Simulation summary

Compound & System & Method & Remark & Resonant phonon-scattering frequency [THz] \\
\hline
3C-silicon carbide & substitutional aluminum impurity at the carbon site, q = +3, 2 unpaired spins, Al relaxed into an interstitial-vacancy-like geometry & HSE06 (partly with r2SCAN force constants) + T-matrix & not checked against measurements; the defect's scattering is probably a little low; a weak resonance can come from the cell's size; leaves out scattering by the defect's spin or reorientation; from a small supercell, whose images affect the defect strongly & 4.9 \\